Formula & System & Method & Remark & Result \\
\hline
bare Ru(0001) & tricarbonyl(trimethylenemethane)ruthenium adsorbed on a full inhibitor layer of aniline (bound by aniline → C6H6N* + ½ H2; 1.9 per nm²), 1.57 nm² cell, gas at 10 Pa & transition-state theory on optB88-vdW//r2SCAN+rVV10 & not checked against measurements; with estimated vibrations & log10 of the equilibrium fractional coverage by the intact molecule, ignoring reactions (250 °C) 0.0 \\
bare TiN(100) slab & MoO2Cl2 adsorbed on a full inhibitor layer of pyrrole (bound by pyrrole → C4H4N* + ½ H2; 3.9 per nm²), 1.78 nm² supercell, gas pressure 10 Pa & transition-state theory on rev-vdW-DF2//r2SCAN+rVV10 & not checked against measurements; the inhibitors move aside, over an unknown barrier; with estimated vibrations & log10 of the equilibrium fractional coverage by the intact molecule, ignoring reactions (400 °C) -3.4 \\
pristine W(110) & (diisopropylamino)silane adsorbed on a full inhibitor layer of butanethiol (bound by BuSH → C4H9* + S* + ½ H2; 2.7 per nm²), 1.48 nm² supercell, gas pressure 10 Pa & transition-state theory on rev-vdW-DF2//r2SCAN+rVV10 & not checked against measurements; the inhibitors move aside, over an unknown barrier; with estimated vibrations & log10 of the equilibrium fractional coverage by the intact molecule, ignoring reactions (250 °C) -3.0 \\
amorphous SiO$_2$ with 4.1 OH per 100 Å² of surface & tricarbonyl(cycloheptatriene)molybdenum adsorbed on a full inhibitor layer of trimethoxy(propyl)silane (bound by Si(nPr)(OMe)3 + H* → SiC5H13O2* + CH4O; 2.8 per nm²), 1.45 nm² supercell, gas pressure 10 Pa & transition-state theory on ωB97M-V//r2SCAN+rVV10 & not checked against measurements; one patch of a glass that a learned potential made; the slab has a lower form; with estimated vibrations & log10 of the equilibrium fractional coverage by the intact molecule, ignoring reactions (250 °C) -8.6 \\
a-Si$_3$N$_4$ with 4.3 NH$_2$/nm² and 4.3 NH/nm² & 2,2,6,6-tetramethyl-3,5-heptanedione (enol) adsorbed, 2.33 nm² supercell, gas pressure 10 Pa & transition-state theory on r2SCAN+rVV10 & not checked against measurements; one patch of a glass that a learned potential made; the slab has a lower form & log10 of the equilibrium fractional coverage by the intact molecule, ignoring reactions (250 °C) -6.7 \\
bare Cu(111) & (cyclopentadienyl)tris(dimethylamido)hafnium adsorbed on a full inhibitor layer of aniline (bound by aniline → C6H6N* + ½ H2; 5.4 per nm²), 1.48 nm² cell, gas at 10 Pa & transition-state theory on optB88-vdW//r2SCAN+rVV10 & not checked against measurements; with estimated vibrations & log10 of the equilibrium fractional coverage by the intact molecule, ignoring reactions (250 °C) -8.5 \\
amorphous Al$_2$O$_3$ with 7.2 OH per 100 Å² of surface & H2 adsorbed on a full inhibitor layer of hexamethyldisilazane (bound by SiMe3(NHSiMe3) + H* → SiC3H9* + SiC3H11N; 2.7 per nm²), 1.11 nm² supercell, gas pressure 10 Pa & transition-state theory on HSE06-D3(BJ)//r2SCAN+rVV10 & r2SCAN+rVV10 missed its lab check on layers' densities and losses; one patch of a glass that a learned potential made; the slab has a lower form & log10 of the equilibrium fractional coverage by the intact molecule, ignoring reactions (250 °C) -8.0 \\
amorphous HfO$_2$ with 6.7 OH per 100 Å² of surface & dimethylbis(methylcyclopentadienyl)hafnium adsorbed on a full inhibitor layer of butanethiol (bound by BuSH + OH* → C4H9S* + H2O; 3.3 per nm²), less one molecule per cell,, 1.19 nm² supercell, gas pressure 10 Pa & transition-state theory on ωB97M-V//r2SCAN+rVV10 & not checked against measurements; one patch of a glass that a learned potential made; with estimated vibrations & log10 of the equilibrium fractional coverage by the intact molecule, ignoring reactions (250 °C) -5.6 \\